Computed values

According to r2SCAN+rVV10, SiMe2Cl2 adsorbed on amorphous Al2O3 with 7.2 OH per nm² (coverage 0.90 per nm², reacted: split into SiC2H6Cl (on O) and Cl (unbound), 1 Si-Cl bond opened) (remark: not checked against measurements; one small patch, and a learned potential made the glass; the surface is metastable, as it has a lower form; other products may be lower) has a reactive adsorption energy from the gas (negative if exothermic) of -1.46 eV.

At the HSE06-D3//r2SCAN+rVV10 level, hydroxylated anatase TiO2(001) (4.7 terminal OH per nm²) with adsorbed XeF2 (coverage 0.78 per nm², reacted: split into Xe (unbound) and 2 × F (on Ti), 2 Xe-F bonds opened) (remark: not checked against measurements; the real surface's reconstruction is left out; other products may be lower) shows a reactive adsorption energy from the gas (negative if exothermic) of -1.83 eV.